When a Fe dopant on a W site in PtWS3Te (space group P3m1) (1/4 substitution) is calculated with rev-vdW-DF2, the density of states within about 0.4 eV of the Fermi level is 0.600 states/eV per atom, the spin polarisation near the Fermi level is 8.42 %, the net spin moment of the cell is 1.571 μB and the largest spin moment on one atom is 1.660 μB. We ran PBE on bct Sn (space group I4/mmm) and found that its density of states within about 0.4 eV of the Fermi level is 0.529 states/eV per atom. When a Nb dopant on a Ta site in WTaS3Se (space group P3m1) (x_Nb = 11.1%) is calculated with PBE (remark: doubtful: the cells may differ in a second way, such as a distortion that only some of them made, so their differences needn't come from the stated change), the density of states within about 0.4 eV of the Fermi level is 0.321 states/eV per atom. When AlLi (space group R-3m) (+2% biaxial strain in the (111) plane) is calculated with r2SCAN+D3(BJ), the density of states within about 0.4 eV of the Fermi level is 0.139 states/eV per atom. When a neutral Re-on-Mo antisite (site 1 of 3) in ReMo3S7Te (space group P3m1) (36-atom simulation cell) is calculated with r2SCAN+rVV10, the density of states within about 0.4 eV of the Fermi level is 0.360 states/eV per atom. We ran r2SCAN on a C dopant on a B site in CoFeB (space group Ima2) (x_C = 12.5%) and found that its density of states within about 0.4 eV of the Fermi level is 0.513 states/eV per atom, its spin polarisation near the Fermi level is -50.59 %, its net spin moment of the cell is 28.71 μB and its largest spin moment on one atom is 2.433 μB. When a neutral W-on-Al antisite (next to 8 Al and 4 W) in WMoCuAl5 (space group P4/mmm) (32-atom cell) is calculated with PBEsol, the density of states within about 0.4 eV of the Fermi level is 0.282 states/eV per atom. When InGa2Bi3 (space group P3m1) is calculated with PBEsol, the density of states within about 0.4 eV of the Fermi level is 0.135 states/eV per atom, the shear modulus (Hill average) is 17.60 GPa, the Young's modulus (Hill average) is 46.04 GPa, the elastic constant C11 is 65.55 GPa, the elastic constant C12 is 28.54 GPa and the elastic constant C13 is 24.89 GPa. We ran PBE on Na substituting for Ca in C15 CaPt2 (space group Fd-3m) (1 in 8) and found that its density of states within about 0.4 eV of the Fermi level is 0.565 states/eV per atom. When a neutral S-on-W antisite in TaWSSe3 (space group P3m1) (24-atom cell) is calculated with LDA, the density of states within about 0.4 eV of the Fermi level is 0.553 states/eV per atom. When Ge18SnC5 (space group P31m) is calculated with PBE+D3, the density of states within about 0.4 eV of the Fermi level is 0.143 states/eV per atom. We ran r2SCAN on the neutral C interstitial in Co3Ti3Ge2Si (space group P3) (27-atom simulation cell) and found that its density of states within about 0.4 eV of the Fermi level is 0.633 states/eV per atom. We ran PBE+D3(BJ) on the neutral Li interstitial in Al2Ga2N3P (space group P3m1) (32-atom simulation cell) and found that its density of states within about 0.4 eV of the Fermi level is 0.111 states/eV per atom. When Cl substituting for S (next to 3 Mo) in TaMoS2Se2 (space group P3m1) (under -1.5% of biaxial strain in the (0001) plane, 25% Cl) is calculated with PBE+D3(BJ) (remark: doubtful: the average over energy may be far from the value at the Fermi level itself, and can even change the other way), the density of states within about 0.4 eV of the Fermi level is 0.538 states/eV per atom. When BaSrNiAsO6 (space group F-43m) is calculated with LDA (remark: doubtful), the density of states within about 0.4 eV of the Fermi level is 0.489 states/eV per atom. We ran PBEsol on a free-standing 2D crystal of CuSr2O2I2 and found that its density of states within about 0.4 eV of the Fermi level is 0.205 states/eV per atom. We ran PBEsol on WMo3Si8 (space group Immm) and found that its density of states within about 0.4 eV of the Fermi level is 0.118 states/eV per atom, its shear modulus (Hill average) is 191.8 GPa, its Young's modulus (Hill average) is 447.2 GPa, its Poisson's ratio (Hill average) is 0.166, its longitudinal speed of sound in a polycrystal is 8.133 km/s and its transverse speed of sound in a polycrystal is 5.147 km/s. When the neutral N interstitial in beta-ZrSi (24-atom simulation cell) is calculated with LDA, the density of states within about 0.4 eV of the Fermi level is 0.385 states/eV per atom. When a neutral C vacancy in TiNbC (space group P3m1) (27-atom cell) is calculated with PBEsol, the density of states within about 0.4 eV of the Fermi level is 0.786 states/eV per atom. We ran PBE+D3(BJ) on TaW2MoS8 (space group P1) (remark: doubtful) and found that its density of states within about 0.4 eV of the Fermi level is 0.242 states/eV per atom. When a Bi dopant on a W site in W2NbCN2 (space group P-6m2) (-2.4% biaxial strain in the (0001) plane (indexed on the ordered cell), 1 in 8) is calculated with r2SCAN, the density of states within about 0.4 eV of the Fermi level is 0.281 states/eV per atom. When Ta2Se (space group P4/nmm) is calculated with PBE+D3(BJ), the density of states within about 0.4 eV of the Fermi level is 0.529 states/eV per atom. We ran r2SCAN on a neutral Si vacancy (site 1 of 2) in Nb2Si3C5 (space group Cm) (30-atom simulation cell) and found that its density of states within about 0.4 eV of the Fermi level is 0.286 states/eV per atom. We ran PBEsol on PtRu3 (space group P-6m2) (-1% biaxial strain in the (0001) plane) and found that its density of states within about 0.4 eV of the Fermi level is 1.016 states/eV per atom. We ran PBE on an O dopant on a B site in CrB (space group Cmcm) (1/12 substitution) and found that its density of states within about 0.4 eV of the Fermi level is 0.672 states/eV per atom. When a S dopant on a B site in hexagonal RhB (1/16 substitution) is calculated with r2SCAN+rVV10, the density of states within about 0.4 eV of the Fermi level is 0.205 states/eV per atom. When a neutral Ni vacancy in NiCoSi4 (space group P-1) (36-atom simulation cell) is calculated with PBEsol, the density of states within about 0.4 eV of the Fermi level is 0.207 states/eV per atom. We ran LDA on Ga3CuLa (space group I4mm) and found that its density of states within about 0.4 eV of the Fermi level is 0.333 states/eV per atom. When Ta4CN2 (space group I4/mmm) is calculated with r2SCAN, the density of states within about 0.4 eV of the Fermi level is 0.399 states/eV per atom. When a neutral C vacancy in Ge7C (space group P3m1) (32-atom simulation cell) is calculated with TPSS, the density of states within about 0.4 eV of the Fermi level is 0.169 states/eV per atom. We ran PBE+D3(BJ) on S (space group P4/mmm) and found that its density of states within about 0.4 eV of the Fermi level is 0.498 states/eV per atom. We ran PBE on a neutral Hf vacancy (site 3 of 3) in ZrHf5N6 (space group P-6m2) (48-atom simulation cell) and found that its density of states within about 0.4 eV of the Fermi level is 0.250 states/eV per atom.